When one I solute atom at a substitutional site 4.0 Å under the FM Co(0001) surface is calculated with BEEF-vdW on rescaled rev-vdW-DF2 geometries (remark: the same calculation in rev-vdW-DF2 missed its lab check on pure metals), the substitutional defect formation energy E_f (I source: gaseous HI − ½ H2, Co sink: ferromagnetic solid Co) is 3.00 eV.

When the (112) slab of tetragonal MoSi2 with one Sn atom substituted at the Mo site 5.0 Å below its Si-terminated surface is calculated with BEEF-vdW on rescaled rev-vdW-DF2 geometries (remark: the same calculation in rev-vdW-DF2 missed its lab check on pure metals), the energy to substitute tin for molybdenum, with solid α-tin and solid molybdenum as reservoirs is 5.08 eV.